When Bi2Pd2Sr (P-1) is calculated with DFT-PBEsol, the a-axis lattice constant is 4.748 Å, the unit-cell edge length b is 4.901 Å and the unit cell dimension c is 10.70 Å. When a substitutional Mg impurity at the Al site in AlNb4C3 MAX phase (16.7% Mg) is calculated with DFT-r2SCAN, the a-axis lattice constant is 3.143 Å, the unit cell dimension c is 24.40 Å, the avg. dopant–NN distance (12 neighbors) is 3.053 Å and the ΔV/V (per-atom volumes) is 0.625 %.